Computed values

Crystal & Space group & Functional & Lowest zone-centre optic mode frequency (negative when imaginary) [cm^-1] \\
\hline
La2InCu & Fm-3m & PBEsol & 21.72 \\